crystal  symmetry  case  functional  result
PbTh3Si4O16  P-4m2  -  r2SCAN+rVV10  mass density 6.74 g/cm^3; energy relative to competing phases 57 meV per atom; cohesive energy of the solid 6.83 eV atom⁻¹
ScIrAs  F-43m  -  DFT-PBE  mass density 9.05 g/cm^3; energy relative to competing phases 172 meV per atom; cohesive energy of the solid 5.60 eV atom⁻¹; DOS(E_F) 0.85 per eV per atom
Hf2ON2  Iba2  -  DFT-r2SCAN  mass density 10.50 g/cm^3; energy relative to competing phases -13 meV per atom; cohesive energy of the solid 7.50 eV atom⁻¹
LaRh  Cmcm  -  r2SCAN+rVV10  mass density 8.66 g/cm^3; cohesive energy of the solid 5.77 eV atom⁻¹; DOS(E_F) 0.36 per eV per atom
PbHfO3  R3c  -  DFT-r2SCAN  mass density 10.11 g/cm^3; energy relative to competing phases 18 meV per atom; cohesive energy of the solid 6.30 eV atom⁻¹
NaBaP  P-62m  -  r2SCAN+rVV10  mass density 3.77 g/cm^3; energy relative to competing phases -75 meV per atom; cohesive energy of the solid 3.29 eV atom⁻¹
CsRh2As2  I4/mmm  -  r2SCAN+rVV10  mass density 6.92 g/cm^3; cohesive energy of the solid 4.43 eV atom⁻¹; DOS(E_F) 0.28 per eV per atom
LaCoGe3  I4mm  -  DFT-r2SCAN  mass density 7.43 g/cm^3; energy relative to competing phases -45 meV per atom; cohesive energy of the solid 4.63 eV atom⁻¹; DOS(E_F) 0.35 per eV per atom
Hf3WC4  Cmmm  -  DFT-r2SCAN  mass density 13.48 g/cm^3; energy relative to competing phases 62 meV per atom; cohesive energy of the solid 8.02 eV atom⁻¹; DOS(E_F) 0.29 per eV per atom
In2Ge3Te3O18  P321  -  DFT-r2SCAN  mass density 6.62 g/cm^3; energy relative to competing phases 201 meV per atom; cohesive energy of the solid 4.12 eV atom⁻¹
delafossite CuCoO2  R-3m  -  DFT-r2SCAN  mass density 6.56 g/cm^3; energy relative to competing phases -60 meV per atom; cohesive energy of the solid 4.69 eV atom⁻¹
DyThAsS2  Pnma  non-spin-polarized  DFT-r2SCAN  mass density 7.52 g/cm^3
PbTi2SnO6  P-1  -  r2SCAN+rVV10  mass density 5.98 g/cm^3; energy relative to competing phases 36 meV per atom; cohesive energy of the solid 5.93 eV atom⁻¹
Ca3Au2  R-3  -  DFT-PBE  mass density 6.04 g/cm^3; energy relative to competing phases -6 meV per atom; cohesive energy of the solid 3.09 eV atom⁻¹; DOS(E_F) 0.55 per eV per atom
ScS2  Immm  -  DFT-PBE  mass density 3.09 g/cm^3; energy relative to competing phases 114 meV per atom; cohesive energy of the solid 4.91 eV atom⁻¹
CeZrNi2  Pmmn  -  DFT-r2SCAN  mass density 7.92 g/cm^3; energy relative to competing phases 82 meV per atom; cohesive energy of the solid 5.08 eV atom⁻¹; DOS(E_F) 1.17 per eV per atom